First-principles data

DFT (r2SCAN) predicts that Mn at the Σ11 (113)[1-10] STGB in fcc Ir (substituted for Ir, areal solute concentration 2.72 atoms/nm²) has a nearest-neighbor Mn-Ir distance (shortest) of 2.53 Å, a q_Bader(Mn solute) of 1.00 e, a Δδ_n (normal expansion, relative to clean GB) of -0.02 Å and a Mn impurity moment of 3.43 Bohr magnetons.